Computed values

Compound & Space group & Case & Functional & Remark & Result \\
\hline
SnGe$_{4}$SSe$_{4}$ & Cm & neutral O interstitial ($\mathrm{O_{i}}$), 30 atoms per supercell & DFT-PBEsol & - & max. displacement of host atoms 0.642 Å \\
Al$_4$As$_6$GaIn & P3m1 & As$_{\mathrm{In}}^{0}$ defect, 48-atom cell, μ$_i$ = μ$_i$(pure element) & DFT-HSE06 & doubtful: it includes the strain energy of another functional's geometry & energy of formation 1.72 eV \\